DFT results

K2PtC4N4Cl2 [P21/c] by DFT-r2SCAN -> theoretical least direct gap with spin-orbit coupling 2.85 eV
PbRaTeO6 [P312] by DFT-r2SCAN -> theoretical least direct gap with spin-orbit coupling 2.26 eV